{"formula": "Ca3Cu2Zn2P4", "sg": "P-3m1", "xc": "HSE06", "calculated smallest direct gap [eV]": 1.135}
{"formula": "rhombohedral AuPSr₂", "sg": "R3m, no. 160", "xc": "WC", "remark": "doubtful", "hole mass (harmonic mean over directions) [m_e]": 1.641}